At the PBEsol+DMFT level, GaMn$_{3}$ [Fm$\bar{3}$m] (remark: not the ground state) shows a maximum long-time d-shell magnetic moment in the paramagnetic phase of 3.512 Bohr magnetons and a highest instantaneous on-site magnetic moment of the d electrons of 3.685 Bohr magnetons.

At the PBEsol+DMFT level, Ni$_{2}$CaSi$_{2}$N [I4/mmm] shows a maximum long-time d-shell magnetic moment in the paramagnetic phase of 0.047 Bohr magnetons, a highest instantaneous on-site magnetic moment of the d electrons of 0.969 Bohr magnetons and a ratio of the quasiparticle effective mass to the band mass of 1.119.

At the PBEsol+DMFT level, NbSiC [P4/nmm] shows a maximum long-time d-shell magnetic moment in the paramagnetic phase of 0.070 Bohr magnetons, a highest instantaneous on-site magnetic moment of the d electrons of 1.669 Bohr magnetons and a ratio of the quasiparticle effective mass to the band mass of 1.064.

According to PBEsol+DMFT, ZrTiAs [I4/mmm] (at 15 GPa) has a maximum long-time d-shell magnetic moment in the paramagnetic phase of 0.170 Bohr magnetons, a highest instantaneous on-site magnetic moment of the d electrons of 1.638 Bohr magnetons and a ratio of the quasiparticle effective mass to the band mass of 1.162.